DFT results

| formula | symmetry | functional | states at the Fermi level [per eV per atom] |
|---|---|---|---|
| orthorhombic Mn3GeC | Cmcm | r2SCAN meta-GGA | 0.37 |